Calculated properties

## CoSi [P63/mmc, no. 194]
r2SCAN results
density of states within about 0.2 eV of the Fermi level: 0.466 states/eV per atom

## Ca2CrReO6 [Fm-3m], on the lattice of Sr2CrReO6
PBE+U results
remark: doubtful
density of states within about 0.2 eV of the Fermi level: 0.257 states/eV per atom
spin polarisation near the Fermi level: -100 %
largest spin moment on one atom: 2.694 μB

## MoReSe4, 2D sheet, uniaxial strain of +2.25% parallel to the shortest primitive vector, no Poisson relaxation
PBE results
density of states within about 0.2 eV of the Fermi level: 0.569 states/eV per atom
energy relative to the unstrained cell: 3.750 meV/atom
uniaxial stress, positive in tension: 1.592 N/m

## Pt3Zn3Sn2 [Pm, no. 6], uniaxially strained by +1.6% along [010], zero transverse strain
PBE results
density of states within about 0.2 eV of the Fermi level: 0.424 states/eV per atom
energy relative to the unstrained cell: 1.393 meV/atom
uniaxial stress, positive in tension: 1.552 GPa

## ordered Si0.5Ge0.5 [P63/mmc, no. 194]
GFN1-xTB (tight binding) results
density of states within about 0.2 eV of the Fermi level: 0.493 states/eV per atom
mean Fermi velocity: 6.300 10⁵ m/s
shear modulus (Hill average): 34.34 GPa
Young's modulus (Hill average): 92.84 GPa
energy relative to the Cm structure: 383.7 meV/atom

## HfTiGe2 [R-3m]
PBE results
density of states within about 0.2 eV of the Fermi level: 0.284 states/eV per atom
mean Fermi velocity: 3.937 10⁵ m/s
Drude plasma energy (mean over directions): 2.347 eV
Drude plasma energy (in the basal plane): 2.233 eV
Drude plasma energy (along c): 2.559 eV
resistivity times mean free path, ρλ (mean over directions): 37.77 10⁻¹⁶ Ω m²

## RhPt2Ni [P3m1, no. 156]
r2SCAN results
density of states within about 0.2 eV of the Fermi level: 1.110 states/eV per atom
mean Fermi velocity: 3.596 10⁵ m/s
spin polarisation near the Fermi level: -40.79 %
largest spin moment on one atom: 1.144 μB

## HfSnS2Te2, 2D sheet, in-plane uniaxial ε = +3%, ⊥ shortest lattice translation, other dimensions kept constant
PBE results
density of states within about 0.2 eV of the Fermi level: 0.260 states/eV per atom

## body-centered tetragonal In
r2SCAN results
density of states within about 0.2 eV of the Fermi level: 0.414 states/eV per atom
mean Fermi velocity: 16.02 10⁵ m/s

## MgCu2-type CaAl2
r2SCAN results
density of states within about 0.2 eV of the Fermi level: 0.430 states/eV per atom
energy relative to the P6/mmm structure: -81.07 meV/atom

## SnCdS2 [P4/mmm, no. 123]
LDA results
density of states within about 0.2 eV of the Fermi level: 0.191 states/eV per atom
shear modulus (Hill average): 35.11 GPa
Young's modulus (Hill average): 91.33 GPa
elastic constant C11: 120.4 GPa
elastic constant C12: 78.88 GPa
elastic constant C13: 29.88 GPa

## In3Sb [Pmm2, no. 25], under biaxial strain of -1.2% in the (100) plane
r2SCAN results
remark: doubtful
density of states within about 0.2 eV of the Fermi level: 0.391 states/eV per atom
mean Fermi velocity: 7.857 10⁵ m/s
energy relative to the unstrained cell: 1.890 meV/atom

## Mo3Re [P4/mmm, no. 123]
rSCAN results
density of states within about 0.2 eV of the Fermi level: 0.808 states/eV per atom
mean Fermi velocity: 5.552 10⁵ m/s

## InAgTe2 [P-421m, no. 113]
LAK results
remark: doubtful
density of states within about 0.2 eV of the Fermi level: 0.117 states/eV per atom

## Pt2CuTi [P4/mmm, no. 123], at 16 GPa
PBEsol results
density of states within about 0.2 eV of the Fermi level: 0.946 states/eV per atom
mean Fermi velocity: 2.535 10⁵ m/s

## TaWTe4 [P-6m2, no. 187]
LAK results
density of states within about 0.2 eV of the Fermi level: 0.439 states/eV per atom